Computed values

Within DFT (PBEsol), Pb2HfSnO6 (space group I4/m) (+1.6% biaxial (100) strain at constant perpendicular cell length) is found to have a calculated E_g of 2.32 eV.

Within PBEsol0, Ca2ZrTiO6 (space group I4/m) is found to have a calculated E_g of 5.14 eV.

Within r2SCAN meta-GGA, Ti2MoNbRu4 (space group Pmmm) (-3.6% biaxial strain in the (100) plane) is found to have a density of electronic states g(E) within roughly 0.2 eV on either side of the Fermi level of 0.793 states/eV per atom, a ΔE vs. the undeformed cell of 51.67 meV atom⁻¹ and an average in-plane stress (σ_xx + σ_yy)/2 (tensile > 0) of -14.81 GPa.

Within DFT (PBEsol), HfZr3C4 (space group Pm-3m) is found to have a formation energy of -0.96 eV/atom.

A sheet of AlS (on the lattice of GaS) was studied in LDA+SOC, where its calculated min. direct gap equals 2.622 eV.

Within GFN1-xTB (tight binding), Ga2Al5As7 (space group C2) (+1.5% biaxial strain in the (100) plane) is found to have an average volume per atom of 22.6 Å3/atom.

NbW2Mo (space group P2/m) was studied in DFT (PBE), where its density of electronic states g(E) within roughly 0.4 eV on either side of the Fermi level equals 0.446 states/eV per atom.

Ga4AsSb3 (space group P-4m2) was studied in DFT-LDA, where its calculated E_g equals 0.00 eV. When GaAs0.25Sb0.75 (alloy, F-43m) is measured, the band gap is 0.68 eV (polycrystal, 300 K, optical).